First-principles data

| formula | space group | system | functional | remark | result |
|---|---|---|---|---|---|
| amorphous-phase InGaZnO4 | - | Zn atom (with a share of the trapped electrons; neighbours O at 1.94 and 2.13 Å; H at 1.86 Å; nearest metal Ga at 2.46 Å; 1.75 Å from the defect) at an O vacancy holding one H (charge -1; as H on metal; the missing O was bonded to 1 In, 2 Ga and 1 Zn; nearest metals Zn at 1.8 Å, Ga at 2.2 Å, Ga at 2.4 Å, In at 2.5 Å and Ga at 2.9 Å) | HSE06 ΔSCF on r2SCAN geometries | not checked against measurements; a learned potential made the glass; it may ionize in a larger cell; metals trap two of the electrons, and in HSE06 such forms are almost never as stable as charge +1; includes a lasting rearrangement of the glass; without the cell's charged background, about 0.2 eV higher per unit of positive charge | core-level Zn 2p binding-energy shift (relative to its element's mean in the defect-free film) 0.47 eV |
| amorphous oxide with a metal composition of In:Ga:Zn = 3:1:2 | - | Zn atom (neighbours O at 1.93, 1.98 and 2.01 Å; H at 1.68 Å; nearest metal In at 2.98 Å; 1.68 Å from the defect) at interstitial H (charge -1; as H on metal; nearest metals Zn at 1.7 Å, In at 1.9 Å, Ga at 2.4 Å, Zn at 3.2 Å and In at 3.3 Å) | r2SCAN ΔSCF | not checked against measurements; a learned potential made the glass; usually not the lowest form at this charge; without the cell's charged background, about 0.2 eV higher per unit of positive charge | core-level Zn 2p binding-energy shift (relative to its element's mean in the defect-free film) -0.04 eV |
| non-crystalline In-Zn oxide of metal composition In:Zn = 1:5 | - | Zn atom (neighbours O at 1.93, 1.94, 2.00 and 2.05 Å; nearest metal Zn at 2.85 Å; 2.49 Å from the defect) at interstitial H (charge +1; as a hydroxyl; nearest metals Zn at 2.5 Å, Zn at 2.5 Å, Zn at 2.6 Å, Zn at 2.7 Å and Zn at 2.8 Å) | r2SCAN ΔSCF | not checked against measurements; a learned potential made the glass; includes a lasting rearrangement of the glass; without the cell's charged background, about 0.2 eV higher per unit of positive charge | core-level Zn 2p binding-energy shift (relative to its element's mean in the defect-free film) 0.31 eV |
| non-crystalline Ga-Zn oxide of metal composition Ga:Zn = 2:1 | - | Zn atom (neighbours O at 1.93, 1.94, 1.98 and 2.06 Å; nearest metal Ga at 3.06 Å; 2.32 Å from the defect) at interstitial H (charge +1; as a hydroxyl; nearest metals Zn at 2.3 Å, Ga at 2.4 Å, Zn at 2.6 Å, Zn at 2.8 Å and Ga at 3.1 Å) | r2SCAN ΔSCF | not checked against measurements; a learned potential made the glass; without the cell's charged background, about 0.2 eV higher per unit of positive charge | core-level Zn 2p binding-energy shift (relative to its element's mean in the defect-free film) 0.32 eV |
| wurtzite ZnO | P63mc | Mg on Zn's site next to interstitial H, charge +1, atom: Zn with 4 O at 1.90 to 2.26 Å and 3 Zn at 2.73 to 2.74 Å, 2.1 Å from the defect | HSE06 ΔSCF on r2SCAN geometries | such values missed their lab check, which had only other elements | core-level Zn 2p binding-energy shift (relative to the perfect crystal) 1.11 eV |
| amorphous oxide with a metal composition of In:Ga:Zn = 1:1:4 | - | Zn atom (neighbours O at 1.93, 1.94 and 2.12 Å; H at 1.64 Å; nearest metal Zn at 2.90 Å; 1.64 Å from the defect) at an O vacancy holding one H (charge +1; as H on metal; the missing O was bonded to 4 Zn; nearest metals Zn at 2.1 Å, Zn at 2.3 Å, Zn at 2.4 Å, Zn at 2.6 Å and Zn at 3.3 Å) | r2SCAN ΔSCF | not checked against measurements; a learned potential made the glass; includes a lasting rearrangement of the glass; without the cell's charged background, about 0.2 eV higher per unit of positive charge | core-level Zn 2p binding-energy shift (relative to its element's mean in the defect-free film) 0.38 eV |
| amorphous oxide with a metal composition of In:Ga:Zn = 1:3:6 | - | Zn atom (neighbours O at 1.85, 1.90 and 1.91 Å; nearest metal Zn at 2.97 Å; 2.32 Å from the defect) at an O vacancy (charge +2; the missing O was bonded to 1 In, 2 Ga and 1 Zn; nearest metals Zn at 2.3 Å, In at 2.6 Å, Ga at 2.8 Å, Ga at 2.9 Å and Ga at 3.1 Å) | r2SCAN ΔSCF | not checked against measurements; a learned potential made the glass; without the cell's charged background, about 0.2 eV higher per unit of positive charge | core-level Zn 2p binding-energy shift (relative to its element's mean in the defect-free film) 0.82 eV |
| amorphous oxide with a metal composition of In:Ga:Zn = 2:2:1 | - | Zn atom (neighbours O at 1.99, 2.01, 2.07, 2.13 and 2.14 Å; nearest metal Ga at 2.88 Å), defect-free, melt-quenched sample 5 | HSE06 ΔSCF on r2SCAN geometries | not checked against measurements; a learned potential made the glass | core-level Zn 2p binding-energy shift (relative to its element's mean in the defect-free film) 0.26 eV |
| amorphous oxide with a metal composition of In:Ga:Zn = 2:1:1 | - | Zn atom (neighbours O at 1.89, 2.11, 2.15 and 2.15 Å; H at 1.85 Å; nearest metal Ga at 2.89 Å; 1.85 Å from the defect) at an O vacancy holding two H (charge +2; as one H on metal and a hydroxyl; the missing O was bonded to 2 In and 2 Zn; nearest metals Zn at 1.9 Å, In at 2.2 Å, In at 2.2 Å, Zn at 2.6 Å and Zn at 3.5 Å) | r2SCAN ΔSCF | not checked against measurements; a learned potential made the glass; without the cell's charged background, about 0.2 eV higher per unit of positive charge | core-level Zn 2p binding-energy shift (relative to its element's mean in the defect-free film) 0.51 eV |
| amorphous In-Zn oxide (In:Zn = 1:3) | - | Zn atom (neighbours O at 1.84, 1.89 and 1.97 Å; nearest metal Zn at 2.80 Å; 2.35 Å from the defect) at an O vacancy (charge +2; the missing O was bonded to 2 In and 1 Zn; nearest metals In at 2.3 Å, Zn at 2.3 Å, In at 2.7 Å, Zn at 2.8 Å and Zn at 2.9 Å) | r2SCAN ΔSCF | not checked against measurements; a learned potential made the glass; without the cell's charged background, about 0.2 eV higher per unit of positive charge | core-level Zn 2p binding-energy shift (relative to its element's mean in the defect-free film) 0.65 eV |
| amorphous oxide with a metal composition of In:Ga:Zn = 1:2:1 | - | Zn atom (neighbours O at 1.90, 1.95, 2.06 and 2.08 Å; nearest metal Ga at 2.73 Å), defect-free, melt-quenched sample 4 | r2SCAN ΔSCF | not checked against measurements; a learned potential made the glass | core-level Zn 2p binding-energy shift (relative to its element's mean in the defect-free film) 0.16 eV |
| amorphous oxide with a metal composition of In:Ga:Zn = 3:1:1 | - | Zn atom (neighbours O at 1.96, 2.03, 2.03 and 2.04 Å; nearest metal Zn at 3.12 Å), defect-free, melt-quenched sample 4 | LAK ΔSCF on r2SCAN geometries | not checked against measurements; a learned potential made the glass | core-level Zn 2p binding-energy shift (relative to its element's mean in the defect-free film) 0.09 eV |
| amorphous oxide with a metal composition of In:Ga:Zn = 1:1:2 | - | Zn atom (neighbours O at 1.91, 1.97, 1.99 and 2.04 Å; nearest metal Zn at 3.06 Å; 2.42 Å from the defect) at interstitial H (charge +1; as a hydroxyl; nearest metals Ga at 2.3 Å, Zn at 2.4 Å, Ga at 2.7 Å, Zn at 2.9 Å and Ga at 3.6 Å) | LAK ΔSCF on r2SCAN geometries | not checked against measurements; a learned potential made the glass; without the cell's charged background, about 0.2 eV higher per unit of positive charge | core-level Zn 2p binding-energy shift (relative to its element's mean in the defect-free film) -0.30 eV |
| amorphous In-Ga-Zn oxide (In:Ga:Zn = 10:1:1) | - | Zn atom (neighbours O at 1.91, 1.93, 1.98 and 2.03 Å; nearest metal In at 3.05 Å; 2.22 Å from the defect) at interstitial H (charge +1; as a hydroxyl; nearest metals Zn at 2.2 Å, In at 2.6 Å, In at 2.7 Å, In at 2.8 Å and In at 2.9 Å) | r2SCAN ΔSCF | not checked against measurements; a learned potential made the glass; without the cell's charged background, about 0.2 eV higher per unit of positive charge | core-level Zn 2p binding-energy shift (relative to its element's mean in the defect-free film) 0.14 eV |
| amorphous In-Ga-Zn oxide (In:Ga:Zn = 5:1:3) | - | random atom, defect-free | HSE06 ΔSCF on r2SCAN geometries | not checked against measurements; a learned potential made the glass | core-level Zn 2p binding-energy shift (relative to its element's mean in the defect-free film, mean over 8 sites) -0.07 eV; core-level Zn 2p binding-energy shift (relative to its element's mean in the defect-free film, lowest of 8 sites) -0.42 eV; core-level Zn 2p binding-energy shift (relative to its element's mean in the defect-free film, highest of 8 sites) 0.58 eV; scatter (1σ) of the core-level Zn 2p binding-energy shift (over 8 sites) 0.31 eV |
| amorphous InGaZnO4 with an amorphous SiO2 overlayer | - | Zn atom (bonded to 4 O at 1.93 to 2.13 Å; 4.1 Å from the defect's centre; 3.2 Å into the amorphous InGaZnO4 from the interface) at a Ga vacancy with added H (charge 0; 2.8 Å into the amorphous InGaZnO4 from the interface) in a stack | HSE06 ΔSCF | atoms' shifts narrowly missed their lab check; one small model of the interface; includes a wider rearrangement of the stack | core-level Zn 2p binding-energy shift (relative to the same atom without the defect) 0.00 eV |
| non-crystalline In-Zn oxide of metal composition In:Zn = 2:1 | - | Zn atom (neighbours O at 1.93, 1.95, 1.97 and 1.98 Å; nearest metal In at 3.13 Å), defect-free, melt-quenched sample 2 | r2SCAN ΔSCF | not checked against measurements; a learned potential made the glass | core-level Zn 2p binding-energy shift (relative to its element's mean in the defect-free film) -0.49 eV |
| amorphous HfO2 on amorphous In3GaZn2O8 | - | Zn atom (bonded to 3 O at 1.98 to 2.13 Å and 1 Ga at 2.48 Å; 3.0 Å from the defect's centre; 1.3 Å into the amorphous In3GaZn2O8 from the interface) at an O vacancy with added H (charge +1; 0.4 Å into the amorphous HfO2 from the interface) in a stack | r2SCAN ΔSCF on HSE06 geometries | atoms' shifts narrowly missed their lab check; one small model of the interface; atoms move off their sites; the passivant doesn't stay bonded at the defect | core-level Zn 2p binding-energy shift (relative to the mean line inside the amorphous In3GaZn2O8 without the defect) 0.18 eV |
| non-crystalline Ga-Zn oxide of metal composition Ga:Zn = 1:1 | - | Zn atom (neighbours O at 1.81, 1.90 and 1.90 Å; nearest metal Zn at 2.92 Å; 2.35 Å from the defect) at an O vacancy (charge +2; the missing O was bonded to 1 Ga and 3 Zn; nearest metals Zn at 2.0 Å, Zn at 2.3 Å, Zn at 2.5 Å, Ga at 3.2 Å and Ga at 3.2 Å) | HSE06 ΔSCF on r2SCAN geometries | not checked against measurements; a learned potential made the glass; includes a lasting rearrangement of the glass; without the cell's charged background, about 0.2 eV higher per unit of positive charge | core-level Zn 2p binding-energy shift (relative to its element's mean in the defect-free film) 0.89 eV |
| amorphous oxide with a metal composition of In:Ga:Zn = 2:1:2 | - | Zn atom (neighbours O at 1.91, 1.99, 1.99 and 2.01 Å; nearest metal Zn at 2.83 Å; 3.65 Å from the defect) at interstitial H (charge +1; as a hydroxyl; nearest metals Zn at 2.5 Å, Zn at 2.5 Å, Zn at 2.5 Å, In at 2.6 Å and In at 2.7 Å) | r2SCAN ΔSCF | not checked against measurements; a learned potential made the glass; the structure isn't a minimum in HSE06; without the cell's charged background, about 0.2 eV higher per unit of positive charge | core-level Zn 2p binding-energy shift (relative to its element's mean in the defect-free film) -0.07 eV |
| non-crystalline Ga-Zn oxide of metal composition Ga:Zn = 1:2 | - | metal with a share of the trapped electrons at an O vacancy holding one H (charge -1; with two electrons trapped on metals) | HSE06 ΔSCF on r2SCAN geometries | not checked against measurements; a learned potential made the glass; without the cell's charged background, about 0.2 eV higher per unit of positive charge; some sites may ionize in a larger cell; some sites include a lasting rearrangement of the glass; most sites are probably less stable than at charge +1 | core-level Zn 2p binding-energy shift (relative to its element's mean in the defect-free film, mean over 6 sites where that is Zn) -0.17 eV; core-level Zn 2p binding-energy shift (relative to its element's mean in the defect-free film, lowest of 6 sites where that is Zn) -0.71 eV; core-level Zn 2p binding-energy shift (relative to its element's mean in the defect-free film, highest of 6 sites where that is Zn) 0.46 eV |
| amorphous In-Zn oxide (In:Zn = 1:1) | - | Zn atom (neighbours O at 1.96, 1.97, 2.03, 2.09 and 2.35 Å; nearest metal Zn at 2.95 Å; 2.41 Å from the defect) at interstitial H (charge +1; as a hydroxyl; nearest metals Zn at 2.2 Å, Zn at 2.4 Å, Zn at 2.5 Å, In at 2.6 Å and In at 2.7 Å) | r2SCAN ΔSCF | not checked against measurements; a learned potential made the glass; includes a lasting rearrangement of the glass; without the cell's charged background, about 0.2 eV higher per unit of positive charge | core-level Zn 2p binding-energy shift (relative to its element's mean in the defect-free film) -0.21 eV |
| cubic diindium trioxide | - | F–Zn defect pair (FO–ZnIn), charge 0, on the In site with 6 O at 2.13 to 2.23 Å, atom: Zn with 5 O at 2.04 to 2.23 Å and 1 F at 2.61 Å, part of the defect | HSE06 ΔSCF on r2SCAN geometries | such values missed their lab check, which had only other elements | core-level Zn 2p binding-energy shift (relative to Zn on In's site at charge -1) 0.61 eV |
| amorphous InGaZn4O7 with an amorphous HfO2 overlayer | - | Zn atom (bonded to 4 O at 1.90 to 2.04 Å; 2.5 Å from the defect's centre; 2.0 Å into the amorphous InGaZn4O7 from the interface) at an O vacancy with added 2 H (charge +2; 0.1 Å into the amorphous InGaZn4O7 from the interface) in a stack | PBEsol ΔSCF on HSE06 geometries | atoms' shifts narrowly missed their lab check; one small model of the interface; includes a wider rearrangement of the stack | core-level Zn 2p binding-energy shift (relative to the same atom without the defect) 0.37 eV; initial-state part of the Zn 2p shift (relative to the same atom without the defect) 0.30 eV; final-state (screening) part of the Zn 2p shift (relative to the same atom without the defect) 0.07 eV |
| amorphous oxide with a metal composition of In:Ga:Zn = 5:1:6 | - | Zn atom (neighbours O at 1.92, 1.94, 1.97 and 2.03 Å; nearest metal Zn at 2.89 Å; 2.39 Å from the defect) at interstitial H (charge +1; as a hydroxyl; nearest metals Zn at 2.4 Å, Zn at 2.6 Å, In at 2.7 Å, In at 2.9 Å and Zn at 3.0 Å) | LAK ΔSCF on r2SCAN geometries | not checked against measurements; a learned potential made the glass; without the cell's charged background, about 0.2 eV higher per unit of positive charge | core-level Zn 2p binding-energy shift (relative to its element's mean in the defect-free film) 0.09 eV |
| amorphous In-Zn oxide (In:Zn = 5:1) | - | Zn atom (neighbours O at 1.95, 2.01, 2.07 and 2.13 Å; nearest metal Zn at 3.26 Å), defect-free, quenched sample 1 | r2SCAN ΔSCF | not checked against measurements; a learned potential made the glass | core-level Zn 2p binding-energy shift (relative to its element's mean in the defect-free film) 0.20 eV |